Computed values

DFT (LDA) run on SrAgSeCl (space group P4/nmm) (remark: doubtful: it includes the strain energy of another functional's geometry) finished: heat of formation = -1.49 eV atom⁻¹
DFT-r2SCAN run on Fr2Rb6Te3Se (space group Fmm2) finished: heat of formation = -1.20 eV atom⁻¹
RPA@r2SCAN run on TiIrPt intermetallic (space group P63/mmc) finished: heat of formation = -0.80 eV atom⁻¹
DFT-r2SCAN run on ScTiCu4ZnAl (space group P4/mmm) finished: heat of formation = -0.32 eV atom⁻¹
SevenNet-0 (machine-learned potential) run on aluminum gallium titanium oxide AlGa3TiO8 (space group Cm) finished: heat of formation = -2.38 eV atom⁻¹
optB86b-vdW run on TiNi2Al9 (space group P-1) (remark: doubtful: it includes the strain energy of another functional's geometry) finished: heat of formation = -0.23 eV atom⁻¹
r2SCAN+D3(BJ) run on K3NbSeTe3 (space group R3m) (remark: doubtful: it includes the strain energy of another functional's geometry) finished: heat of formation = -1.04 eV atom⁻¹
optB86b-vdW run on RuSn2 intermetallic (space group I4/mcm) finished: heat of formation = -0.18 eV atom⁻¹
DFT-HSE06 run on Rb6Au4BrCl (space group I4/mmm) finished: heat of formation = -0.78 eV atom⁻¹
DFT-PBEsol run on Rb2HfF6 (space group Fm-3m) finished: heat of formation = -3.44 eV atom⁻¹
BEEF-vdW run on Cu2HfP2 (space group P-3m1) finished: heat of formation = -0.59 eV atom⁻¹
DFT-r2SCAN run on HgPbSSe (space group P63mc) finished: heat of formation = -0.32 eV atom⁻¹
SOGGA run on W2RhAg intermetallic (space group I4/mmm) finished: heat of formation = 0.36 eV atom⁻¹
DFT-r2SCAN run on sodium thallium copper telluride NaTlCu2Te2 (space group P-3m1) finished: heat of formation = -0.41 eV atom⁻¹
r2SCAN+SOC run on CdZn3Se3Te (space group Cm) (remark: doubtful: it includes the strain energy of another functional's geometry) finished: heat of formation = -0.70 eV atom⁻¹
DFT-PBEsol run on tantalum gallium carbide Ta2GaC (space group R3m) finished: heat of formation = -0.59 eV atom⁻¹